C$_6$H$_6$I$_2$N$_2$O (space group P$\bar{1}$) by r2SCAN+rVV10 => shear modulus 7.6 GPa, Young's modulus 19.6 GPa, Poisson ratio 0.29, density 2.83 g/cm³, hydrostatic bulk modulus 12.4 GPa, universal anisotropy index 7.5
Fe$_2$TlSe$_2$ (space group Cmcm) by r²SCAN => shear modulus 19.5 GPa, Young's modulus 50.7 GPa, Poisson ratio 0.30, density 7.22 g/cm³, hydrostatic bulk modulus 42.2 GPa, universal anisotropy index 0.19
Mg3Pd (space group P63/mmc) by r²SCAN => shear modulus 19.5 GPa, Young's modulus 53.2 GPa, Poisson ratio 0.36, density 3.84 g/cm³, hydrostatic bulk modulus 63.7 GPa, universal anisotropy index 0.83
Ni$_2$GeSi (space group Pmc2$_1$) by r²SCAN => shear modulus 80.6 GPa, Young's modulus 208 GPa, Poisson ratio 0.29, density 7.19 g/cm³, hydrostatic bulk modulus 163 GPa, universal anisotropy index 1.5
Al$_4$PtIrBa$_2$ (space group Amm2) by r²SCAN => shear modulus 30.9 GPa, Young's modulus 79.8 GPa, Poisson ratio 0.29, density 6.58 g/cm³, hydrostatic bulk modulus 60.8 GPa, universal anisotropy index 1.7
C$_7$H$_5$ONS (space group P2$_1$) by r2SCAN+rVV10 => shear modulus 4.2 GPa, Young's modulus 11.3 GPa, Poisson ratio 0.35, density 1.59 g/cm³, hydrostatic bulk modulus 11.9 GPa, universal anisotropy index 4.7
SnNiZnF$_6$ (space group P312) by r2SCAN+U => shear modulus 23.5 GPa, Young's modulus 64.2 GPa, Poisson ratio 0.36, density 4.75 g/cm³, hydrostatic bulk modulus 76.4 GPa, universal anisotropy index 1.1
ScAgBaS$_3$ (space group P2$_1$/m) by r²SCAN => shear modulus 28.2 GPa, Young's modulus 72.2 GPa, Poisson ratio 0.28, density 4.59 g/cm³, hydrostatic bulk modulus 52.7 GPa, universal anisotropy index 1.2
LaRhGeF (space group P4/nmm) by r²SCAN => shear modulus 56.9 GPa, Young's modulus 146 GPa, Poisson ratio 0.28, density 7.65 g/cm³, hydrostatic bulk modulus 109 GPa, universal anisotropy index 0.51
Ca2Ni12Si7 (space group P-6) by r²SCAN => shear modulus 47.3 GPa, Young's modulus 129 GPa, Poisson ratio 0.37, density 6.15 g/cm³, hydrostatic bulk modulus 162 GPa, universal anisotropy index 0.77
ZnIrYLa (space group F$\bar{4}$3m) by r²SCAN => shear modulus 28.0 GPa, Young's modulus 75.9 GPa, Poisson ratio 0.36, density 8.88 g/cm³, hydrostatic bulk modulus 88.5 GPa, universal anisotropy index 0.10
B2 RuV by r²SCAN => shear modulus 99.7 GPa, Young's modulus 264 GPa, Poisson ratio 0.32, density 9.38 g/cm³, hydrostatic bulk modulus 250 GPa, universal anisotropy index 0.01
Ag$_2$Nb$_2$P$_6$O$_{21}$ (space group P6$_3$/m) by r²SCAN => shear modulus 22.7 GPa, Young's modulus 54.4 GPa, Poisson ratio 0.20, density 3.36 g/cm³, hydrostatic bulk modulus 27.9 GPa, universal anisotropy index 0.80
ScY$_3$C$_2$ (space group C2/m) by r2SCAN+rVV10 => shear modulus 34.2 GPa, Young's modulus 87.9 GPa, Poisson ratio 0.28, density 4.29 g/cm³, hydrostatic bulk modulus 65.9 GPa, universal anisotropy index 2.9
Al$_8$Fe$_9$Y$_2$ (space group R$\bar{3}$m) by r²SCAN => shear modulus 87.0 GPa, Young's modulus 211 GPa, Poisson ratio 0.21, density 5.37 g/cm³, hydrostatic bulk modulus 121 GPa, universal anisotropy index 0.32
copper(I) tetrathiomolybdate (space group P$\bar{4}$2m) by r2SCAN+rVV10 => shear modulus 19.5 GPa, Young's modulus 48.3 GPa, Poisson ratio 0.24, density 3.93 g/cm³, hydrostatic bulk modulus 23.5 GPa, universal anisotropy index 3.8
Ba12Pd6Sn (space group Im-3) by r²SCAN => shear modulus 10.6 GPa, Young's modulus 26.6 GPa, Poisson ratio 0.26, density 5.40 g/cm³, hydrostatic bulk modulus 18.4 GPa, universal anisotropy index 0.28
Rb$_3$OI (space group P6$_3$/mmc) by r2SCAN+rVV10 => shear modulus 9.6 GPa, Young's modulus 24.4 GPa, Poisson ratio 0.26, density 3.87 g/cm³, hydrostatic bulk modulus 17.2 GPa, universal anisotropy index 0.01
NaAlO2 (space group P41212) by r²SCAN => shear modulus 42.9 GPa, Young's modulus 110 GPa, Poisson ratio 0.29, density 2.74 g/cm³, hydrostatic bulk modulus 80.4 GPa, universal anisotropy index 1.2; vs experimental value: NaAlO2 (β, Pna21): density 2.693 g/cm³
scandium selenite (space group P6$_3$/m) by r²SCAN => shear modulus 12.6 GPa, Young's modulus 31.4 GPa, Poisson ratio 0.24, density 3.51 g/cm³, hydrostatic bulk modulus 18.4 GPa, universal anisotropy index 2.3
Ca4PtO6 (space group R-3c) by r²SCAN => shear modulus 56.0 GPa, Young's modulus 145 GPa, Poisson ratio 0.30, density 5.34 g/cm³, hydrostatic bulk modulus 118 GPa, universal anisotropy index 0.89
SrCu3O4 (space group P4/mmm) by r²SCAN => shear modulus 46.2 GPa, Young's modulus 120 GPa, Poisson ratio 0.30, density 5.35 g/cm³, hydrostatic bulk modulus 71.5 GPa, universal anisotropy index 4.8
SnAlSc$_6$ (space group P4/mmm) by r²SCAN => shear modulus 40.8 GPa, Young's modulus 102 GPa, Poisson ratio 0.25, density 3.83 g/cm³, hydrostatic bulk modulus 67.8 GPa, universal anisotropy index 0.66
BaAu2SnGe (space group P4/nmm) by r²SCAN => shear modulus 28.3 GPa, Young's modulus 74.7 GPa, Poisson ratio 0.32, density 9.83 g/cm³, hydrostatic bulk modulus 69.5 GPa, universal anisotropy index 0.30
MoTbB$_4$ (space group Pbam) by r²SCAN => shear modulus 201 GPa, Young's modulus 464 GPa, Poisson ratio 0.15, density 7.76 g/cm³, hydrostatic bulk modulus 222 GPa, universal anisotropy index 0.06
Sn$_4$ZnMo (space group I4/mcm) by r²SCAN => shear modulus 34.6 GPa, Young's modulus 91.1 GPa, Poisson ratio 0.32, density 7.95 g/cm³, hydrostatic bulk modulus 81.8 GPa, universal anisotropy index 2.2
CuIr$_3$Y$_2$ (space group R$\bar{3}$m) by r²SCAN => shear modulus 69.3 GPa, Young's modulus 185 GPa, Poisson ratio 0.33, density 13 g/cm³, hydrostatic bulk modulus 182 GPa, universal anisotropy index 0.29
rhombohedral Sn$_2$K$_2$O$_3$ by r²SCAN => shear modulus 24.4 GPa, Young's modulus 58.7 GPa, Poisson ratio 0.20, density 4.05 g/cm³, hydrostatic bulk modulus 31.0 GPa, universal anisotropy index 1.0; vs experimental value: density 3.98 g/cm³ (rhombohedral)
Rh$_9$VTi$_2$ (space group P4/mmm) by r²SCAN => shear modulus 150 GPa, Young's modulus 378 GPa, Poisson ratio 0.26, density 10.8 g/cm³, hydrostatic bulk modulus 261 GPa, universal anisotropy index 0.45
Fe2Rh5Ir (space group I4/mmm) by r²SCAN => shear modulus 131 GPa, Young's modulus 336 GPa, Poisson ratio 0.28, density 12.6 g/cm³, hydrostatic bulk modulus 255 GPa, universal anisotropy index 0.64
AuRuP$_2$O$_8$ (space group P$\bar{1}$) by r²SCAN => shear modulus 36.0 GPa, Young's modulus 91.4 GPa, Poisson ratio 0.27, density 5.28 g/cm³, hydrostatic bulk modulus 49.9 GPa, universal anisotropy index 2.4
FeMg$_{30}$CaO$_{32}$ (space group P4/mmm) by r2SCAN+U => shear modulus 128 GPa, Young's modulus 305 GPa, Poisson ratio 0.19, density 3.66 g/cm³, hydrostatic bulk modulus 164 GPa, universal anisotropy index 0.14